Calculated properties

gas-phase DI process e⁻ + MoOCl(OH) → 2e⁻ + MoOCl⁺ + OH by PBE0-D3(BJ)//ωB97X-D3(BJ) (remark: not checked against measurements) -> reaction threshold energy from thermochemistry at 0 K 12.78 eV
gas-phase dissociative ionization e⁻ + OtBu → Me2CO⁺ + CH3 + 2 e⁻, parent molecule: tert-butoxyl radical by B2GP-PLYP-D3(BJ)//ωB97X-D3(BJ) (remark: not checked against measurements) -> reaction threshold energy from thermochemistry at 0 K 9.61 eV
gas-phase dissociative ionization e⁻ + TaCl4(OiPr) → TaCl4 + OiPr⁺ (rearranged) + 2 e⁻ by ωB97M-V//ωB97X-D3(BJ) (remark: not checked against measurements) -> reaction threshold energy from thermochemistry at 0 K 9.68 eV
reaction NbCl5(PH3)(g) + e⁻ → NbCl4(PH3)⁺(g) + Cl(g) + 2e⁻ by r2SCAN-D4//ωB97X-D3(BJ) (remark: not checked against measurements) -> reaction threshold energy from thermochemistry at 0 K 10.35 eV
gas-phase negative ion formation via e⁻ + ZrF4(CO) → ZrF3(CO) + F⁻ by ωB97M-V//ωB97X-D3(BJ) (remark: not checked against measurements) -> reaction threshold energy from thermochemistry at 0 K 3.17 eV
reaction CHF2CF2CH2F(g) + e⁻ → CHF2CFCH2F⁺(g) + F(g) + 2e⁻, parent molecule: 1,1,2,2,3-pentafluoropropane by ωB97M-V//ωB97X-D3(BJ) -> reaction threshold energy from thermochemistry at 0 K 13.66 eV
gas-phase DI process e⁻ + Ni(PF3)2 → 2e⁻ + Ni(PF3)⁺ + PF3 by ωB97M-V//ωB97X-D3(BJ) (remark: not checked against measurements) -> reaction threshold energy from thermochemistry at 0 K 8.55 eV
gas-phase ion-pair formation e⁻ + hfac → CF3C(O)CHCO⁻ + CF3⁺ + e⁻, parent molecule: the neutral radical of the hexafluoroacetylacetonato ligand by ωB97M-V//ωB97X-D3(BJ) (remark: not checked against measurements) -> reaction threshold energy from thermochemistry at 0 K 8.74 eV
electron-attachment-induced fragmentation of vapor-phase GeFBr2 into GeFBr⁻ and neutral Br by PBE0-D3(BJ)//ωB97X-D3(BJ) (remark: not checked against measurements) -> reaction threshold energy from thermochemistry at 0 K 0.17 eV
gas-phase dissociative ionization e⁻ + Ti(MeCp)I3 → Ti(MeCp)I2⁺ + I + 2 e⁻ by r2SCAN-D4//ωB97X-D3(BJ) (remark: not checked against measurements) -> reaction threshold energy from thermochemistry at 0 K 9.61 eV
dissociative electron capture by gaseous InH3(PH3) to form the InH3⁻ anion and neutral PH3 by ωB97M-V//ωB97X-D3(BJ) (remark: not checked against measurements) -> reaction threshold energy from thermochemistry at 0 K -0.15 eV
gas-phase dissociative electron attachment e⁻ + AsH2(NHtBu) → AsH(NHtBu) + H⁻ by PBE0-D3(BJ)//ωB97X-D3(BJ) (remark: not checked against measurements) -> reaction threshold energy from thermochemistry at 0 K 2.15 eV